rev-vdW-DF2 predicts that the Si-terminated C49-TiSi₂(021) slab (cell edges a < c < b) with adsorbed Ti(CH₃)Cl has a shortest bond from adsorbate Ti to surface Si of 2.52 Å, a shortest bond from adsorbate Ti to surface Ti of 2.82 Å, a shortest bond from adsorbate C to surface Si of 1.97 Å, a Ti-C bond length within the adsorbate of 2.46 Å, a longest C-H bond length within the adsorbate of 1.11 Å and a Ti-Cl bond length within the adsorbate of 2.25 Å.